We ran DFT (PBEsol) on TiNbAl2 (space group I4/mmm) and found that its modulus of rigidity (G) is 55 GPa and its E-modulus is 146 GPa. When Hf5N8Ti2 (space group Immm, orthorhombic) (compare: mixture) is calculated with DFT (PBEsol), the V_0 (PBEsol) is 11.38 Å3/atom and the PBEsol formation energy is -1.817 eV/atom. We ran r2SCAN meta-GGA on ThCu2In (space group Fm-3m) and found that its atomic volume is 19.6 Å3/atom. When O11Pb9Ti (space group P4, tetragonal) is calculated with HSE06 hybrid DFT, the computed band gap E_g is 2.41 eV. When SSe2Zr (space group P2_1/m, monoclinic) is calculated with optB86b-vdW, the formation energy is -1.20 eV/atom. We ran r2SCAN meta-GGA on AgCuNa2PdPt(010) (space group P2_1/m, monoclinic) (remark: on (010), O next to Ag and Na, H to Cu, Pd and Pt) and found that its DFT-r2SCAN energy of side-by-side H2O dissociation products is -0.90 eV. When Cu8Mo3O20S (space group Pm, monoclinic) is calculated with HSE06 hybrid DFT, the computed band gap E_g is 3.15 eV. When N6Zr5(10-17) (space group P6_3/mmc, hexagonal) is calculated with r2SCAN meta-GGA, the surface energy is 1.85 J/m². When titanium dichloride (space group P6_3/mmc, hexagonal) is calculated with r2SCAN+D4, the K_0 is 26 GPa. When LiRh4InGa4 (space group P4/m) is calculated with r2SCAN+rVV10, the modulus of rigidity (G) is 52 GPa and the E-modulus is 141 GPa. We ran DFT (PBEsol) on N5Nb4 (space group I4/m, tetragonal) and found that its theoretical density is 7.39 g/cm3 and its N(E_F) is 0.20 per eV per atom. We ran r2SCAN+rVV10 on the (0001) surface of TlDySe2 (space group R-3m) (remark: 4f levels left out) and found that its depth of the valence band maximum below the vacuum level in semilocal DFT is 3.69 eV and its electron affinity at the semilocal level is 2.44 eV. We ran r2SCAN meta-GGA on Cu4GeNi(101) (space group P4/nmm, tetragonal) and found that its WF is 4.72 eV. When Be4Ge19Sr4 (space group I-43m, cubic) is calculated with r2SCAN meta-GGA, the total magnetic moment per atom is 0.00 μB per atom. We ran DD-r2SCANH on Ca4H5(NH)(NH2) (space group Cm) and found that its E_g^dir − E_g (DD-r2SCANH) is 1.35 eV. When CdHgO2 (space group P4_122, tetragonal) is calculated with the study of doping limits (r2SCAN, against HSE06's band edges), the p-type Fermi-level pinning energy above the valence-band maximum is 0.93 eV, the n-type doping limit below the conduction band minimum is -0.92 eV and the lower of the two doping limits, each measured into the gap from its band edge is -0.92 eV. We ran r2SCAN+rVV10 on Ca3S2Se2Sr (space group I4/mmm, tetragonal) and found that its modulus of rigidity (G) is 38 GPa and its E-modulus is 93 GPa. When gamma''-NbNi3 (space group I4/mmm) is calculated with r2SCAN meta-GGA, the total magnetic moment per atom is 0.00 μB per atom. When Ca11ZrC24 (space group P-1) is calculated with r2SCAN meta-GGA, the theoretical density is 2.44 g/cm3, the decomposition energy (negative if stable) is 138 meV/atom and the atomization energy per atom is 6.00 eV/atom. When N6Sc2W3 (space group Cm, monoclinic) is calculated with r2SCAN meta-GGA, the theoretical density is 10.04 g/cm3 and the atomization energy per atom is 6.78 eV/atom. We ran r2SCAN meta-GGA on Ac3B6C3Ni4Rh2(116) (space group I4/mmm, tetragonal) (no spin) and found that its surface energy is 1.17 J/m². We ran r2SCAN meta-GGA on N6Ti4Zr (space group Cmcm, orthorhombic) and found that its formation energy is -1.83 eV/atom. We ran BEEF-vdW on Ir2MgSi (space group Fm-3m, cubic) and found that its atomic volume is 13.8 Å3/atom. When GaHf4N2NaPb2 (space group P6_3/mmc, hexagonal) is calculated with r2SCAN meta-GGA, the total magnetic moment per atom is 0.00 μB per atom. When Ga2Na3O12P3 (space group Ia-3d, cubic) is calculated with r2SCAN meta-GGA, the atomic volume is 10.1 Å3/atom. When O4Rh2Sr (space group Pnma, orthorhombic) is calculated with r2SCAN meta-GGA, the total magnetic moment per atom is 0.00 μB per atom. When N2SeZr2 (space group P6_3/mmc, hexagonal) is calculated with the study of doping limits (r2SCAN, against HSE06's band edges), the p-type Fermi-level pinning energy above the valence-band maximum is -0.06 eV and the n-type doping limit below the conduction band minimum is -1.42 eV. When F14K2Mg4Ti (space group C2/m, monoclinic) is calculated with r2SCAN meta-GGA, the formation energy is -3.69 eV/atom. When BC2N (space group Pmm2, orthorhombic) is calculated with r2SCAN+rVV10, the atomic volume is 5.8 Å3/atom. When Au2Ta9(001) (space group P4/nmm, tetragonal) is calculated with r2SCAN meta-GGA, the surface energy is 1.68 J/m². When MgZn3Ga2Sb2N8 (space group P1) is calculated with HSE06 hybrid DFT, the computed direct gap E_g^dir is 1.99 eV. We ran HSE06, as a correction to r2SCAN+rVV10 on K2MgTe2(010) (space group Ibam, orthorhombic) and found that its ionization energy of the lowest-energy surface (HSE06) is 4.55 eV and its electron affinity (EA) from the HSE06 hybrid functional is 1.29 eV.